compound & space group & method & remark & heat of formation [eV atom⁻¹] & lab value \\
\hline
Cu₈Ir & I4/mmm & r2SCAN & - & 0.04 & - \\
SnWS₃Te & Imm2 & WC & doubtful: it includes the strain energy of another functional's geometry & -0.39 & - \\
Sn₂Sr₃Ba₃O₂ & R3̄m & MACE-MPA-0 (machine-learned potential) & - & -1.50 & - \\
Al₃Ga₂InSb₂P₄ & P1 & PBEsol & - & -0.29 & - \\
Pd₇NiB₄ & Cm & r2SCAN & - & -0.24 & - \\
monoclinic tungstia & P2₁/c & vdW-DF-cx & doubtful: it includes the strain energy of another functional's geometry & -2.18 & formation enthalpy -842.7 kJ/mol (monoclinic, 298 K) \\
Al₄Au₂PtAg & P2₁ & PBEsol & doubtful: it relaxed to a cell whose proportions differ from the given one's by over 8% & -0.49 & - \\
ZnMg₄S₃Se₂ & Cm & vdW-DF3-opt1 & doubtful: it includes the strain energy of another functional's geometry & -1.31 & - \\
Sb₅Se₈ & F4̄3m & rev-vdW-DF2 & doubtful: it includes the strain energy of another functional's geometry & -0.16 & - \\
SnGe₂ & C2/m & r2SCAN & - & 0.05 & - \\
Cu₅Au₂Pd₄ & C2/m & LDA & doubtful: it includes the strain energy of another functional's geometry & -0.05 & - \\
Ca6Cu2N4SO & I4/mmm & HSE06 & doubtful: it includes the strain energy of another functional's geometry & -0.96 & - \\
Ga₆Y₆SeS₂ & C2/m & PET-MAD-S 1.6 (machine-learned potential) & - & -1.39 & - \\
GaZr₄B & P4/mcc & r2SCAN & - & -0.43 & - \\
BiPd₄As₃ & Imm2 & optB88-vdW & doubtful: it includes the strain energy of another functional's geometry & -0.18 & - \\
manganese ditelluride (MnTe₂) & P3̄m1 & LDA & doubtful & -0.12 & MnTe2 (Pa-3): formation enthalpy -30 kcal/mol (298 K) \\
AlTi₄SiC₂ & P6̄m2 & r2SCAN & - & -0.86 & - \\
Ga3Al2P2As3 & C2 & r²SCAN+SOC & - & -0.56 & - \\
Au₂YLaGe₂ & Imm2 & BEEF-vdW & doubtful: it includes the strain energy of another functional's geometry & -0.76 & - \\
Ga₅Sc₇Ge₆O₃₀ & P1 & MACE-MPA-0 (machine-learned potential) & - & -2.54 & - \\
Mg₂OS & I4̄2d & LDA & doubtful: it includes the strain energy of another functional's geometry & -2.14 & - \\
Sc₅CN₄ & I4/m & TM & doubtful: it includes the strain energy of another functional's geometry & -1.64 & - \\
CaYPd4Al2 & P-6m2 & SevenNet-0 (machine-learned potential) & - & -0.88 & - \\
ZnPtSr₂ & P2₁/m & r2SCAN & - & -0.64 & - \\